Simulation summary

## Ti5NbMn4 (P4/mmm)
r2SCAN, for the best-conducting or the mean polarisation results
remark: above a zero of ε1 at 1.60 eV that is too damped to count
lowest plasmon energy for the most conductive or the average polarisation: 9.98 eV